First-principles data

Compound & Symmetry & expt. & Theory & Remark & Result \\
\hline
Nb2Sc6C7 & No. 225 & - & r2SCAN & - & largest atomic magnetic moment 0.03 μ_B; magnetization 0.05 T; spin polarization ratio at the Fermi energy (absolute value) 52 % \\
PtFe2 & No. 12 & - & r2SCAN & - & largest atomic magnetic moment 3.21 μ_B; magnetization 1.90 T; spin polarization ratio at the Fermi energy (absolute value) 55 %; energy of the lowest non-ferromagnetic order relative to the ferromagnetic state 22 meV per magnetic atom \\
Co6La2Ca3 & No. 166 & - & PBEsol & the magnetic order is undecided & largest atomic magnetic moment 0.93 μ_B; magnetization 0.00 T; spin polarization ratio at the Fermi energy (absolute value) 0.00 %; energy of the lowest non-ferromagnetic order relative to the ferromagnetic state -2 meV per magnetic atom \\
iron(II) carbonate & No. 15 & FeCO3 (calcite type, R-3c): ordered moment 5 μB (for Fe, neutron diffraction) & r2SCAN+U & - & largest atomic magnetic moment 3.50 μ_B; magnetization 0.00 T; energy of the lowest non-ferromagnetic order relative to the ferromagnetic state -6 meV per magnetic atom \\
Al8Fe4MnCr3Si8 & No. 35 & - & r2SCAN & the magnetic order is undecided & largest atomic magnetic moment 0.85 μ_B; magnetization 0.04 T; spin polarization ratio at the Fermi energy (absolute value) 100 %; energy of the lowest non-ferromagnetic order relative to the ferromagnetic state 2 meV per magnetic atom \\
La2RuN3 & Immm & - & r2SCAN & - & largest atomic magnetic moment 0.99 μ_B; magnetization 0.00 T; spin polarization ratio at the Fermi energy (absolute value) 0.00 %; energy of the lowest non-ferromagnetic order relative to the ferromagnetic state -85 meV per magnetic atom \\
Ti4Nb2AgHg & Pmmm & - & r2SCAN+rVV10 & the magnetic order is undecided & largest atomic magnetic moment 0.34 μ_B; magnetization 0.00 T; spin polarization ratio at the Fermi energy (absolute value) 0.00 %; energy of the lowest non-ferromagnetic order relative to the ferromagnetic state -4 meV per magnetic atom \\
V8Hf3BaO24 & No. 2 & - & HSE06 & the magnetic order is undecided & largest atomic magnetic moment 0.73 μ_B; magnetization 0.13 T; energy of the lowest non-ferromagnetic order relative to the ferromagnetic state 0.0 meV per magnetic atom \\
Pt3Ni2Mn & No. 47 & - & r2SCAN & the magnetic order is undecided & largest atomic magnetic moment 3.98 μ_B; magnetization 0.94 T; spin polarization ratio at the Fermi energy (absolute value) 50 %; energy of the lowest non-ferromagnetic order relative to the ferromagnetic state 3 meV per magnetic atom \\
Sc5Se6S2 & No. 4 & - & r2SCAN+rVV10 & the magnetic order is undecided & largest atomic magnetic moment 0.15 μ_B; magnetization 0.00 T; spin polarization ratio at the Fermi energy (absolute value) 2 %; energy of the lowest non-ferromagnetic order relative to the ferromagnetic state 0.0 meV per magnetic atom \\
Co8TeO32S7 & No. 35 & - & HSE06 & the magnetic order is undecided & largest atomic magnetic moment 2.63 μ_B; magnetization 0.00 T; energy of the lowest non-ferromagnetic order relative to the ferromagnetic state -6 meV per magnetic atom \\
RhY4Se3 & No. 139 & - & r2SCAN & the magnetic order is undecided & largest atomic magnetic moment 0.10 μ_B; magnetization 0.06 T; spin polarization ratio at the Fermi energy (absolute value) 9 %; energy of the lowest non-ferromagnetic order relative to the ferromagnetic state 1 meV per magnetic atom \\
VTaC2 & No. 166 & - & r2SCAN & - & largest atomic magnetic moment 0.57 μ_B; magnetization 0.00 T; spin polarization ratio at the Fermi energy (absolute value) 0.00 %; energy of the lowest non-ferromagnetic order relative to the ferromagnetic state -11 meV per magnetic atom \\
ScCo2In & Pmma & - & r2SCAN & the magnetic order is undecided & largest atomic magnetic moment 1.90 μ_B; magnetization 0.00 T; spin polarization ratio at the Fermi energy (absolute value) 0.00 %; energy of the lowest non-ferromagnetic order relative to the ferromagnetic state -1 meV per magnetic atom \\
VInF3 & No. 221 & - & r2SCAN+rVV10 & - & largest atomic magnetic moment 2.24 μ_B; magnetization 0.00 T; energy of the lowest non-ferromagnetic order relative to the ferromagnetic state -42 meV per magnetic atom \\
Ni2CoRe & No. 63 & - & r2SCAN & - & largest atomic magnetic moment 1.58 μ_B; magnetization 0.00 T; spin polarization ratio at the Fermi energy (absolute value) 0.00 %; energy of the lowest non-ferromagnetic order relative to the ferromagnetic state -48 meV per magnetic atom \\
Zn11Mn6Fe6O32 & R-3m & - & r2SCAN+U & - & largest atomic magnetic moment 3.96 μ_B; magnetization 0.00 T; energy of the lowest non-ferromagnetic order relative to the ferromagnetic state -10 meV per magnetic atom \\
Ni9Co & No. 36 & Co0.1Ni0.9 (alloy, fcc, Fm-3m): saturation moment per atom 0.712 μB (298 K) & r2SCAN & - & largest atomic magnetic moment 2.05 μ_B; magnetization 0.94 T; spin polarization ratio at the Fermi energy (absolute value) 74 %; energy of the lowest non-ferromagnetic order relative to the ferromagnetic state 25 meV per magnetic atom \\
Bi11GdGe12Te36 & No. 5 & - & r2SCAN+rVV10 & the magnetic order is undecided & largest atomic magnetic moment 7.03 μ_B \\
KGdRu3Si2As & P4/nmm & - & r2SCAN & the magnetic order is undecided & largest atomic magnetic moment 7.08 μ_B; magnetization 0.48 T; spin polarization ratio at the Fermi energy (absolute value) 11 %; energy of the lowest non-ferromagnetic order relative to the ferromagnetic state 0.0 meV per magnetic atom \\
Sc4GdCaO8 & No. 31 & - & r2SCAN & - & largest atomic magnetic moment 6.89 μ_B; magnetization 0.00 T; spin polarization ratio at the Fermi energy (absolute value) 0.00 %; energy of the lowest non-ferromagnetic order relative to the ferromagnetic state -7 meV per magnetic atom \\
D022 Mn3Ge & - & ordered moment 1.9 μB (D0_22, for Mn, 298 K, composition Mn3.4Ge, site II), saturation magnetisation 0.09 T (D0_22, 298 K) & r2SCAN & - & largest atomic magnetic moment 3.60 μ_B; magnetization 0.27 T; spin polarization ratio at the Fermi energy (absolute value) 57 %; energy of the lowest non-ferromagnetic order relative to the ferromagnetic state -153 meV per magnetic atom \\
Cu12Bi20Y2KO24Se10 & No. 25 & - & r2SCAN+rVV10 & the magnetic order is undecided & largest atomic magnetic moment 0.18 μ_B; magnetization 0.01 T; spin polarization ratio at the Fermi energy (absolute value) 34 %; energy of the lowest non-ferromagnetic order relative to the ferromagnetic state 0.0 meV per magnetic atom \\
Mg2VO3 & Immm & - & HSE06 & - & largest atomic magnetic moment 2.18 μ_B; magnetization 0.00 T; energy of the lowest non-ferromagnetic order relative to the ferromagnetic state -180 meV per magnetic atom \\